Computed values

Calculations on the point defect Hf_Ir (q = 0) in HfIr3B4 [No. 176] (32-atom host supercell) with MS1 yield a near-Fermi-level density of states (DOS, window half-width ≈ 0.4 eV) of 0.264 states/eV per atom. With LDA, we obtain for the point defect Ag_Co in Heusler FeCo2Ga (1/16 substitution) a near-Fermi-level density of states (DOS, window half-width ≈ 0.4 eV) of 0.771 states/eV per atom, a spin polarization near EF of -41.35 %, a total spin moment per cell of 38.97 μB and a highest spin magnetic moment among all atomic sites of 2.680 μB. With r2SCAN, we obtain for PuRu2Si2 [I4/mmm] a near-Fermi-level density of states (DOS, window half-width ≈ 0.4 eV) of 0.838 states/eV per atom, a spin polarization near EF of 36.51 % and a highest spin magnetic moment among all atomic sites of 5.037 μB. With r2SCAN, we obtain for Cu8Te3SeS4 [No. 1] a near-Fermi-level density of states (DOS, window half-width ≈ 0.4 eV) of 0.251 states/eV per atom.